1. SnAl4GeTe2 (I-4), +2.4% uniaxial strain parallel to [110]: LMBJ (remark: doubtful) electron effective mass 0.23 m_e
2. Cd4Pb6Se4TeS5 (Pm): DFT (r2SCAN) calculated smallest direct gap 0.719 eV
3. Cr7Ge (Pm-3), -1% biaxial strain in the (111) plane: hybrid DFT (HSE06) calculated band gap 0.00 eV
4. Ca4Ir2RhPtN4 (Fmmm): TPSS density of states within about 0.4 eV of the Fermi level 0.344 states/eV per atom
5. VNi3Se4 (P-42m), +2% biaxial strain in the (001) plane, other dimensions held: DFT-PBEsol density of states within about 0.2 eV of the Fermi level 1.031 states/eV per atom, energy relative to the unstrained cell 4.569 meV/atom, mean in-plane stress, positive in tension 1.850 GPa
6. Bi2Ca5O2 (P4/mmm), +3.6% biaxial strain parallel to (001), zero out-of-plane strain: RS-DDH onset of strong absorption (10 per μm) 1.988 eV, reflectance at 589 nm 30.70 %, refractive index at 589 nm 3.365, extinction coefficient at 589 nm 0.610, refractive index at 193 nm 1.156, extinction coefficient at 193 nm 1.764
7. RhLiCs2F6 (Fm-3m): DFT (LDA) volume 14.4 Å³/atom
8. Sr2SI2 (P-3m1): rev-vdW-DF2 elastic constant C13 10.23 GPa, elastic constant C33 26.16 GPa, elastic constant C44 7.02 GPa, median energy of the optical transitions 6.521 eV, Poisson's ratio (Hill average) 0.269
9. HgCd6Se5Te2 (R3m): PET-MAD-S 1.6 (machine-learned potential) shear modulus (Hill average) 14.96 GPa, Young's modulus (Hill average) 40.33 GPa, elastic constant C11 68.43 GPa, elastic constant C12 33.83 GPa, elastic constant C13 30.18 GPa, elastic constant C33 72.67 GPa
10. MgHCl (P6_3/mmc): DFT (r2SCAN) electron effective mass 0.43 m_e
11. Al2BeP2 (P6_3/mmc): r²SCAN+D3(BJ) formation energy -0.09 eV/atom
12. ordered In0.5Ga0.5N (Cmmm): hybrid DFT (HSE06) density of states within about 0.2 eV of the Fermi level 0.247 states/eV per atom
13. Al6PtCoNb4 (P-3m1), ε_biax = -1.6% in the (0001) plane: DFT (r2SCAN) strain normal to the (0001) plane 1.160 %
14. potassium niobate (KNbO3) (P4mm), [110], [001] shear strain component = +1.8%: GW (G0W0@r²SCAN) calculated smallest direct gap 4.476 eV
15. In2Sc3GaN6 (Pm): DFT (r2SCAN) formation energy -1.08 eV/atom
16. Pd4Pt3Fe4Mn (Pmmm): DFT (r2SCAN) (remark: not the ground state) magnetic moment 1.61 μB/atom